First-principles data

Task: estimate the DD-r2SCANH with spin-orbit coupling result for sulvanite-type copper tantalum sulfide (P-43m).
Answer: excess of the least direct gap over the band gap by DD-r2SCANH 0.54 eV

Q: What does DD-r2SCANH with spin-orbit coupling give for BaSr2Cl6 (Immm)?
A: The excess of the least direct gap over the band gap by DD-r2SCANH is 0.07 eV.

Q: What does DD-r2SCANH with spin-orbit coupling give for BaMg(BF4)F3 (R-3)?
A: The excess of the least direct gap over the band gap by DD-r2SCANH is 0.00 eV.

Q: What does DD-r2SCANH with spin-orbit coupling give for Cs2Ta3I6Cl3 (R-3)?
A: The excess of the least direct gap over the band gap by DD-r2SCANH is 0.00 eV.

Q: What does DD-r2SCANH with spin-orbit coupling give for ordered Hf0.5Ti0.5NCl (P21/m)?
A: The excess of the least direct gap over the band gap by DD-r2SCANH is 0.00 eV.

Q: What does DD-r2SCANH with spin-orbit coupling give for Sr3Pb2O7 (Cmc21)?
A: The excess of the least direct gap over the band gap by DD-r2SCANH is 0.00 eV.

Task: estimate the DD-r2SCANH with spin-orbit coupling result for Na4LiAu3O4 (Pmn21).
Answer: excess of the least direct gap over the band gap by DD-r2SCANH 0.44 eV

Q: What does DD-r2SCANH give for high-temperature clinoenstatite (MgSiO3) (C2/c)?
A: The excess of the least direct gap over the band gap by DD-r2SCANH is 0.15 eV.

Q: What does DD-r2SCANH give for sodium cyanate (NaOCN) (R3m)?
A: The excess of the least direct gap over the band gap by DD-r2SCANH is 0.20 eV.

Q: What does DD-r2SCANH give for Al3B2P5O20 (C2)?
A: The excess of the least direct gap over the band gap by DD-r2SCANH is 0.02 eV.

Q: What does DD-r2SCANH with spin-orbit coupling give for LiScBr4 (P2)?
A: The excess of the least direct gap over the band gap by DD-r2SCANH is 0.14 eV.

Q: What does DD-r2SCANH give for sodium aluminum hydroxycarbonate (NaAl(CO3)(OH)2) (Imma)?
A: The excess of the least direct gap over the band gap by DD-r2SCANH is 0.23 eV.

Q: What does DD-r2SCANH with spin-orbit coupling give for Tl2CdSnSe4 (I-42m)?
A: The excess of the least direct gap over the band gap by DD-r2SCANH is 0.00 eV.

Q: What does DD-r2SCANH with spin-orbit coupling give for K2Li4Te3 (Pnma)?
A: The excess of the least direct gap over the band gap by DD-r2SCANH is 0.00 eV.

Q: What does DD-r2SCANH with spin-orbit coupling give for Li4Cu2Se3 (I4/mmm)?
A: The excess of the least direct gap over the band gap by DD-r2SCANH is 0.00 eV.

Q: What does DD-r2SCANH give for Ca2AlCl7 (C2)?
A: The excess of the least direct gap over the band gap by DD-r2SCANH is 0.16 eV.

Task: estimate the DD-r2SCANH with spin-orbit coupling result for Na2Li3AuS3 (Aem2).
Answer: excess of the least direct gap over the band gap by DD-r2SCANH 0.00 eV

Q: What does DD-r2SCANH give for zabuyelite (Li2CO3) (C2/c)?
A: The excess of the least direct gap over the band gap by DD-r2SCANH is 0.14 eV.

Q: What does DD-r2SCANH with spin-orbit coupling give for ordered Cs0.25Rb0.75Cl (Im-3m)?
A: The excess of the least direct gap over the band gap by DD-r2SCANH is 0.00 eV.

Task: estimate the DD-r2SCANH with spin-orbit coupling result for Pb3S2I2 (C2/m).
Answer: excess of the least direct gap over the band gap by DD-r2SCANH 0.00 eV

Task: estimate the DD-r2SCANH with spin-orbit coupling result for Au3AsSe3 (R3c).
Answer: excess of the least direct gap over the band gap by DD-r2SCANH 0.26 eV

Task: estimate the DD-r2SCANH with spin-orbit coupling result for Rb2BiTaO6 (Fm-3m).
Answer: excess of the least direct gap over the band gap by DD-r2SCANH 0.04 eV

Q: What does DD-r2SCANH give for K2P4S11 (P1)?
A: The excess of the least direct gap over the band gap by DD-r2SCANH is 0.10 eV.

Q: What does DD-r2SCANH with spin-orbit coupling give for caesium peroxide (Cs2O2) (Immm)?
A: The excess of the least direct gap over the band gap by DD-r2SCANH is 0.06 eV.